Computed values

With r2SCAN+rVV10, we obtain for the band of the O-H stretch of weakly hydrogen-bonded OH bonded to two Al and Hf (2 modes per cell) at the reacting site before the step O-H* + (O)2HfCl2* → (O)3HfCl* + HCl (earlier: HfCl4 binds at O-H and loses Cl as HCl, then the grafted group loses Cl as HCl to another O-H) on hydroxylated alpha-Al2O3 (0001) carrying 15.3 × 10¹⁴ bridging OH/cm² (cell area 1.4 nm²) (remark: such values missed their lab check in r2SCAN+rVV10) an ω_harm (intensity-weighted mean) of 3676 cm^-1 and a ν̃_harm with H replaced by ²H of 2676 cm^-1.

Calculations on fluorinated anatase TiO2(101), with 5.2 terminal F and 5.2 bridging F per nm², after replacing 1.7 O per nm² by 2 F each (1.16 nm² cell) with r2SCAN+rVV10 (remark: a rebuilt layer, which a real surface needn't reach) yield a Q_Bader (mean, before modification) of surface Ti that ends up bonded to 1 added F of 2.40 e, a mean net atomic charge (Bader) after modification, surface Ti with 1 added F neighbors of 2.41 e, an average bond length d_avg of unbroken back bonds to F and O (pre-modification, surface Ti that bonds to 1 added F) of 1.957 Å and a post-modification mean length of intact back-bonds to F and O at surface Ti sites with 1 added F of 1.946 Å.

With HSE06-D3(BJ)//r2SCAN+rVV10 with a CCSD(T) cluster correction, we obtain for the etch step (*Ge)GeCl3 + F(g) → *Ge• + GeCl3F(g) (F• breaking the last Ge-Ge back bond; once the site has reacted with 2 Cl2) on Ge(100)(2×1)-Cl, one Cl atop each dimer atom (1.28 nm² surface cell) (remark: not checked against measurements; includes the strain of a crowded layer) a ΔE_ads before reaction (negative if bound) of -0.10 eV.

Calculations on gaseous Co(EtCp)(OH) (name: (ethylcyclopentadienyl)(hydroxo)cobalt) with ωB97X-D3(BJ) yield a shortest distance from the central cobalt atom to a ligand carbon atom of 2.163 Å, a longest Co–C distance from the central atom to a ligand of 2.288 Å, a Co–O interatomic distance of 1.789 Å and a EtCp-Co-O angle of 160 degrees.

With ωB97M-V/C-PCM//B3LYP-D4, we obtain for Si-N bond scission by aqueous HF in SiF3-NHSi(NH2)3 (a model cluster for Si3N4) (extra explicit waters: 3, etchant: 1 M, mechanism: associative) (remark: this method missed its lab check) a Gibbs energy ΔG at 25 °C of the third intermediate (an adduct) referenced to infinitely separated reactants of -60.0 kJ/mol, a Gibbs free energy of the fourth transition state (Si-N bond cleavage) relative to the separated reactants at 25 °C of -54.6 kJ/mol and a relative Gibbs energy of the post-reaction complex (25 °C, separated reactants as zero) of -63.0 kJ/mol.

Calculations on a shorted metal-ferroelectric-metal structure of Pca2_1 Hf0.5Zr0.5O2(001) with Ti-terminated TiN(111) as top and bottom electrodes (8 cation planes thick, ordered alloy, at +1% biaxial strain, rock-salt TiN strained to fit the film, abrupt single-domain model, polarization counted from cubic fluorite) with RPBE on r2SCAN+rVV10 geometries (remark: not checked against measurements) yield an out-of-plane electric field in the film (negative when opposite to the polarization) of -0.4 MV/cm.

Calculations on a Ga atom (bonded to 4 O; 3.96 Å from the defect) at an O vacancy holding two H (charge 0; as two H on metals; the missing O was bonded to 3 In and 1 Ga; nearest metals Ga at 1.9 Å, In at 2.3 Å, In at 2.4 Å, In at 2.8 Å and Zn at 3.3 Å) in low-density amorphous InGaZnO4 (5.53 g/cm³) with DFT (r2SCAN) (remark: such values missed their lab check; a learned potential made the glass; includes a lasting rearrangement of the glass) yield a quadrupole interaction constant C_Q of the ⁷¹Ga nucleus of 10.9 MHz and an EFG tensor asymmetry of 0.78.

With LAK + Landauer transport, we obtain for Zn solute at the fcc Ir Σ3 (111)[1-10] STGB (coherent twin) (taking the place of iridium atoms, 1.3 solute atoms per square nanometre) (remark: the same calculation in r2SCAN missed its lab check on pure metals' clean boundaries; may not be converged) a change in specific resistance relative to the clean grain boundary of 0.114 fΩ m², an AR of 0.213 fΩ m², a mean probability of electron backscattering at the interface of 28.4 % and a G/A (Landauer) of 1.332 ×10¹⁵ S/m².

With r2SCAN ΔSCF on r2SCAN+rVV10 geometries, we obtain for a C atom (bonded to 3 H and O; one of 4 alike) of intact adsorbed Ti(OMe)4 on clean Mo(110) (adsorption density 0.89 nm⁻²) (remark: not checked against measurements) a core-level C 1s binding-energy shift (relative to C bonded to 3 H and O in gaseous Ti(OMe)4, after adding the adsorbate-free surface's work function) of -1.04 eV, an initial-state part of the C 1s shift (relative to C bonded to 3 H and O in gaseous Ti(OMe)4, after adding the adsorbate-free surface's work function) of 1.22 eV and a final-state (screening) part of the C 1s shift (relative to C bonded to 3 H and O in gaseous Ti(OMe)4, after adding the adsorbate-free surface's work function) of -2.26 eV.

With r2SCAN+rVV10 on r2SCAN geometries, we obtain for Mo_i in amorphous Ge2As3Se5 (net charge +1, mean of the cells) (remark: not checked against measurements; a learned potential made the glass; the guest binds to a flaw of the glass in some cells) a migration barrier over 10 Å from the lowest-energy site of 2.00 eV.

Calculations on the ligand transfer F* + TiCl4 → Cl* + TiFCl3, which hands Cl to a top Hf atom (originally bonded to 6 F; already with 2 Cl in place of as many F) on HfF4(100) surface (1.52 nm² surface cell) with HSE06-D3(BJ)//r2SCAN+rVV10 (remark: not checked against measurements) yield a ΔE_ads before reaction (negative if bound) of -0.85 eV.

Calculations on the recoil ejection of HfCl from the surface of aminated monoclinic HfO2(001), with 3.8 bridging NH2 and 3.8 bridging OH per nm², then modified (NH2 replaced by Cl: 0.9 per nm²) (kick along the outward normal to the group HfCl as a whole, which has 5 Hf-O bonds to the surface and whose Hf lies 2.54 Å below the highest atom, 1.06 nm² cell at 0 K, one trajectory after a recoil of 17.14 eV, the departing fragment being the kicked atoms with any ligands that hung on them, less any that have broken away) with r2SCAN molecular dynamics (remark: may be off, as the trajectory didn't conserve energy well) yield a Δz_frag at t = 281.8 fs of 6.51 Å, a Δz_frag at t = 314.8 fs of 7.02 Å and a Δz_frag at t = 347.8 fs of 7.51 Å.

With rev-vdW-DF2, we obtain for atomic I adsorbed on Ni-terminated δ-Ni2Si(100) (axes b < a < c) precovered with 5.7 I per nm² (surface cell area 1.05 nm²) a Bader charge on the adsorbate (net) of -0.24 e, an adsorption-induced work function change of -0.17 eV and a maximum harmonic vibrational wavenumber of the adsorbate of 119 cm^-1.

Calculations on HCOOH* → COOH* + H* on ethylbenzene-precovered Ru(10-15) (1.8 molecules/nm²) (1.69 nm² cell, PhEt: ethylbenzene) with harmonic transition-state theory on optB88-vdW//rev-vdW-DF2 (remark: the same calculation in rev-vdW-DF2 missed its lab check on clean surfaces' barriers; any barrier to entering the layer is left out; the saddle is mainly another motion than the bond's breaking) yield a log10 of the reactive sticking probability at 300 °C, assuming no blocking by the layer of 0.0.

With r2SCAN+rVV10, we obtain for one H atom on free-standing bicrystalline graphene with a 21.8° misorientation (pentagon-heptagon tilt boundary) (remark: r2SCAN+rVV10 missed the one such barrier measured; bonds of the sheet break open; the atom probably desorbs more easily than it passes) an activation energy for crossing the sheet from the site where it lands of 2.98 eV.

With PBEsol + harmonic transition-state theory on rescaled r2SCAN geometries and vibrations, we obtain for migration of the Br interstitial in CoSi (P2_13, No. 198) (via kick-out of Co by Br, p(HBr) = p(H2) = 1 bar, assuming the dilute limit and no compound formation) (remark: not checked against measurements; the small cell strains the interstitial, raising its energy; the small cell strains the saddle, raising its energy; one saddle of the network is mostly a move of host atoms, with an assumed prefactor; an unconverged hop may be higher) a common logarithm of the permeability coefficient in atoms per metre per second at 100 °C of -142.7, a common logarithm of the permeability coefficient in atoms per metre per second at 400 °C of -71.8 and a common logarithm of the permeability coefficient in atoms per metre per second at 800 °C of -38.9.

Calculations on an O atom (bonded to 4 Zn; 3.72 Å from the defect) at interstitial H (charge +1; as a hydroxyl; nearest metals Zn at 2.3 Å, Zn at 2.4 Å, Zn at 2.5 Å, Zn at 2.8 Å and In at 3.3 Å) in amorphous In-Zn oxide (In:Zn = 1:3) with HSE06 on r2SCAN geometries (remark: such values missed their lab check; a learned potential made the glass; includes a lasting rearrangement of the glass) yield a ¹⁷O quadrupolar coupling constant C_Q of -1.50 MHz.

With optB86b-vdW on r2SCAN geometries, we obtain for Co in solid solution in NbSi2 (P6_222, No. 180) (rich limits from the elemental reference phases or the onset of spontaneous vacancy formation, neglecting secondary compound phases) (remark: not checked against measurements) an activation energy for interstitial diffusion at equilibrium under Nb-rich conditions, referenced to the most stable site of 2.75 eV and an activation energy for interstitial diffusion at equilibrium under Si-rich conditions, referenced to the most stable site of 2.88 eV.

Calculations on the aqueous cleavage of the B-N bond of B(NH2)2-NHB(NH2)2 (a cluster model of boron nitride) by OH⁻ (3 further explicit waters, etchant at 1 mol/L, associative path) with DLPNO-CCSD(T)/CBS//B3LYP-D4 plus ωB97M-V/SMD solvation (remark: this method missed its lab check) yield an overall free-energy barrier ΔG‡ (25 °C, largest climb from the reactants or any earlier minimum) of 101.3 kJ/mol and a log10 of the per-bond transition state theory rate in s⁻¹ at 25 °C in 1 M etchant of -5.0.

With hybrid DFT (HSE06), we obtain for O interstitial in amorphous In-Ga-Zn-O (In:Ga:Zn = 5:1:3) (where the defect of charge 0 is a peroxide species, first O coordinated to Zn at 1.97 Å and In at 2.35 Å, second to In at 2.11 and 2.16 Å) (remark: a learned potential made the glass; not checked against measurements, and a related check on crystals missed; one site in one model) a (0/-2) CTL above the VBM of 1.34 eV.

With rev-vdW-DF2, we obtain for the band of the symmetric N-H stretch of weakly hydrogen-bonded NH2 bonded to Si (mixed with the symmetric N-H stretch of weakly hydrogen-bonded NH2 bonded to Hf and Si; one mode per cell) at the reacting site after the step N-H* + HfCl4 → N-HfCl3* + HCl on a-Si3N4 surface (4.3 NH2 nm⁻², 4.3 NH nm⁻²) (cell area 1.2 nm²) (remark: such values missed their lab check in r2SCAN+rVV10; one small patch, and a learned potential made the glass; the product may have lower forms) an ω_harm of 3325 cm^-1.

Calculations on In-site W in ordered In0.5Al0.5P (P-4m2, No. 115) with r2SCAN with HSE06 band edges (remark: spin-orbit coupling matters here, and is left out; less sure for a partly filled d or f shell) yield a (+1/0) CTL above the VBM of 1.41 eV, a (+1/0) CTL below the CBM of 0.86 eV, a (0/-1) CTL above the VBM of 1.88 eV and a (0/-1) CTL below the CBM of 0.39 eV.

With DFT (r2SCAN), we obtain for a Zn atom (bonded to 4 O; 3.82 Å from the defect) at interstitial H (charge -1; as H on metal; nearest metals Ga at 1.5 Å, Ga at 3.3 Å, Zn at 3.3 Å, Ga at 3.3 Å and Ga at 3.4 Å) in amorphous Ga-Zn oxide (Ga:Zn = 2:1) (remark: not checked against measurements; a learned potential made the glass; usually not the lowest form at this charge; includes a lasting rearrangement of the glass; without the cell's charged background, about 0.2 eV higher per unit of positive charge; with the core hole its sign may differ) an initial-state Zn 1s core-level binding energy shift relative to the Zn average in the defect-free film of -0.25 eV and a ΔEB(Zn 1s, initial state) with respect to the same site in the defect-free cell of -0.16 eV.

With DFT (r2SCAN), we obtain for an In atom (bonded to 5 O at 2.10 to 2.22 Å) in amorphous multicomponent oxide with In, Ga and Zn cations in a mole ratio of 5:1:6 (quenched structure 7, no defects) (remark: such values missed their lab check, which had only other elements; a learned potential made the glass) a QCC C_Q for In-115 of 159 MHz and an EFG tensor asymmetry of 0.75.

With rev-vdW-DF2, we obtain for the reaction Cu(CF3C(O)CC(CF3)O)(cod)* → Cu(cod)* + CF3C(O)CC(CF3)O* on Al/Cu-terminated η2-CuAl(001) (axes b < c < a) (cod: 1,5-cyclooctadiene) (remark: this method puts whole depositions too far uphill) a reaction energy E_rxn, non-interacting separate adsorbates of -0.89 eV.

Calculations on GaSb (F-43m) (in shear on (110) along [1-10], other stresses relaxed) with DFT (PBEsol) yield a τ_true(γ = 21%) of 3.41 GPa, a τ_true(γ = 24.5%) of 3.53 GPa, a τ_true(γ = 28%) of 3.49 GPa and a τ_true(γ = 31.5%) of 3.34 GPa.

Calculations on the aqueous cleavage of the Ge-O bond of GeF3-OSi(OH)3 (a cluster model of a silicate of Ge) by HF2⁻ (3 further explicit waters, etchant at 1 mol/L, associative path) with LC-ωPBE-D3(BJ)/SMD//B3LYP-D4 (remark: this method missed its lab check; the change with temperature is unreliable) yield a log10 of the per-bond transition state theory rate in s⁻¹ at 80 °C in 1 M etchant of 7.5.

Calculations on N on S's site next to W on Mo's site in 2H-MoS2 (P63/mmc) (2H polytype, at the measured lattice, charge -1, Cs symmetry, local vibrational mode: the highest of 4) with DFT (r2SCAN) yield a harmonic vibrational wavenumber of 601 cm^-1 and a ν̃_harm (¹⁴N → ¹⁵N at the defect's N) of 582 cm^-1.

Calculations on one HCl molecule in GeSe2 in the amorphous state (at the minimum-energy site of one simulation cell, centre 3.3 Å from the closest atom of the guest-free glass, closest contact H···Se = 2.26 Å) with PBE0-D3(BJ) on r2SCAN+rVV10 geometries (remark: not checked against measurements; a learned potential made the glass) yield a dissolution energy (referenced to the free gas, negative if favorable) of -0.49 eV.

With r2SCAN+rVV10, we obtain for CoCp2 adsorbed on bare In0.5Ga0.5As(110) (undissociated, 0.69 molecules/nm²) (remark: the alloy is an ordered stand-in) a d_min(C_ads-In_surf) of 2.55 Å, a largest adsorption-induced change in Co-C bond length of 0.059 Å and a largest-magnitude change in C-C bond length on adsorption (signed) of 0.029 Å.

Calculations on In replacing Hf near the interface of an amorphous HfO2 layer on amorphous InGa3Zn2O8 (interface 2, 5.7 Å into amorphous HfO2, O coordination 7, Fermi energy at the top of the a-InGa3Zn2O8 valence band, referenced to tetragonal In and hcp Hf) with HISS (remark: one site in one model; includes a wider rearrangement of the stack; a hybrid's energy for a metal is a doubtful reference; not checked against measurements) yield a defect formation energy in charge state -1 of 9.36 eV.

With r2SCAN+rVV10//rev-vdW-DF2, we obtain for Si3H8* → SiH3SiH2SiH2* + H* on the Si-terminated MnP-type RhSi(011) surface (b < a < c setting) with 12.6 Si nm⁻² preadsorbed (surface cell area 1.58 nm²) (remark: not checked against measurements; the search may have missed a lower arrangement of the layer) a reaction energy E_rxn, non-interacting separate adsorbates of -0.97 eV.